DFT results

r2SCAN meta-GGA predicts that neutral antisite aluminum on the arsenic sublattice (site 4 of 6) in ordered AlAs0.75Sb0.25 in P3m1, no. 156 (periodic cell with 64 atoms) has a mean radial displacement of the defect's first coordination shell (positive outward) of 0.096 Å and a greatest distance moved by any host atom of 0.117 Å. r2SCAN meta-GGA gives a neutral phosphorus vacancy (next to 2 Al and 2 In) in In4AlP3As2 in Imm2, no. 44 (periodic cell with 30 atoms) a mean radial displacement of the defect's first coordination shell (positive outward) of -0.088 Å and a greatest distance moved by any host atom of 0.493 Å. r2SCAN meta-GGA gives neutral antisite zirconium on the chromium sublattice in C15 ZrCr2 (periodic cell with 24 atoms) a mean radial displacement of the defect's first coordination shell (positive outward) of 0.131 Å and a greatest distance moved by any host atom of 0.131 Å. r2SCAN meta-GGA predicts that a neutral Mg vacancy (next to 5 S and 1 Se) in Mg4Pb4S7Se in C2/m (32-atom cell) has a mean radial displacement of the defect's first coordination shell (positive outward) of 0.127 Å and a greatest distance moved by any host atom of 0.194 Å.